InB<sub>2</sub> in P6/mmm, hexagonal by DFT-LDA -> density of states within about 0.2 eV of the Fermi energy 0.242 states/eV per atom, mean carrier speed at the Fermi energy 13.15 10⁵ m/s
Al<sub>3</sub>Co<sub>4</sub>Ti<sub>2</sub> in P-3m1, trigonal by SevenNet-l3i5 (machine-learned potential) -> bulk modulus B 176 GPa